DFT results

With LDA, we obtain for Br at the Se position in TiHf2S4Se2 (P-3m1) (1/8 substitution) (remark: doubtful: it includes the strain energy of another functional's geometry) a substitution energy of -0.79 eV.